DFT results

* tetragonal FeCo$_4$Ga$_3$ [P4/mmm], neutral Ga vacancy defect (8-fold site), 32-atom supercell: r2SCAN (remark: doubtful) net spin magnetic moment per cell 21.22 Bohr magnetons